Simulation summary

We ran DFT-LDA on Cd substituting for Zn in Y3Zn (P4/mmm) (1 in 8) (remark: doubtful: it includes the strain energy of another functional's geometry) and found that its substitution energy is 0.03 eV.
When B<sub>C</sub> (site 2 of 2) in triclinic Y<sub>2</sub>C<sub>2</sub>Se (P-1) (1 in 12) is calculated with hybrid DFT (HSE06), the substitution energy is 0.38 eV.
We ran hybrid DFT (HSE06) on Ca<sub>In</sub> in rock-salt InP (Fm-3m) (1 in 16) and found that its substitution energy is -1.75 eV.
We ran DFT (PBEsol) on Bi<sub>Ru</sub> in trigonal RuLaSbO<sub>6</sub> (P312) (1 in 6) and found that its substitution energy is 0.24 eV.